Computed values

HISS run on O vacancy with Mg in place of Hf beside it near the interface of amorphous HfO2 on amorphous In2O3, depth in a-HfO₂ = 0.0 Å, relative to interface 1 (remark: one site in one model; a metastable level in HSE06; involves a charge at which the stack's own anions bond to each other; the same calculation in HSE06 missed its lab check) finished: transition level above valence band of amorphous In2O3 (+2/+1) = 2.22 eV
rev-vdW-DF2 run on Ir(CH2CHCH2)(CO)2 adsorbed on Ir(100) finished: net Bader charge on the adsorbate = -0.15 e, work function change on adsorption (one adsorbate per 1.19 nm²) = -0.32 eV, highest harmonic wavenumber of the adsorbate = 3014 cm-1
r2SCAN meta-GGA run on Ru (space group P63/mmc), cleavage through a sheet of Cu on Ru sites in the (0001) plane, 5.26 Cu per nm² or 1 per 3 primitive cells of the plane, neutral cell, cut between atomic planes 2.13 Å apart, with Cu in the crystal before cleaving finished: Bader charge of Cu = 0.05 e, shortest Cu-Ru distance = 2.657 Å, expansion normal to the sheet = 0.01 Å
r2SCAN+rVV10 run on amorphous phase of Ta₃N₅, reaction Ta-N + NH3 → Ta-NH2 + H-N of one molecule with one Ta-N bond, one typical site: 2.04 Å bond, attacked Ta with 6 N neighbors, leaving N with 4 Ta neighbors, angles to the bond 99°, 112° and 127° (remark: this method missed its lab check on reaction energies; a learned potential made the glass; other bonds change too; the search is unsure in glasses with a metal; the attacked bond doesn't fully break) finished: free energy of reaction (each gas at 1 bar, 25 °C) = 1.72 eV, free energy of reaction (each gas at 1 bar, 400 °C) = 2.39 eV, free energy of reaction (each gas at 1 bar, 900 °C) = 3.24 eV
RPBE on rescaled r2SCAN geometries run on cubic CoSi₂ (space group Fm3̄m, #225), isolated [110] wire in vacuum, 1.94 nm in diameter,, Co₃₀Si₅₉ per period, 89 atoms in total (remark: this method missed its lab check on elements' work functions) finished: work function = 4.54 eV
HSE06 on r2SCAN geometries run on amorphous In-Ga-Zn oxide (In:Ga:Zn = 1:1:2), Zn atom (bonded to 4 O at 1.95 to 2.05 Å), defect-free, quenched sample 8 (remark: such values missed their lab check; a learned potential made the glass) finished: quadrupole coupling C_Q of ⁶⁷Zn = -21.2 MHz
r2SCAN meta-GGA run on non-polar orthorhombic (Pbcn) HfO2 with N on 3.12% of the anion sites and compensating vacancies on 1.56% of the O sites, clamped to the polar phase's (111) plane at +2% biaxial strain, in its own lowest orientation, Hf32O61N2 cell (remark: not checked against measurements) finished: shortest edge of the pseudocubic cell = 5.014 Å, middle edge of the pseudocubic cell = 5.206 Å, longest edge of the pseudocubic cell = 5.541 Å
HSE06 hybrid DFT run on chromium adatom on a single layer of InSe in vacuum, with no substrate (remark: the defect holds the carrier little better than the perfect sheet does; such values missed their lab check) finished: transition level above valence band (+2/+1) = -0.33 eV, transition level below conduction band (+2/+1) = 2.60 eV, transition level relative to the vacuum level (+2/+1) = -6.76 eV